First-principles data

SevenNet-l3i5 (machine-learned potential) gives neutral Cd_As in CdSnAs2 (P-4m2) (32-atom supercell, elemental reference states) a formation energy of 1.11 eV.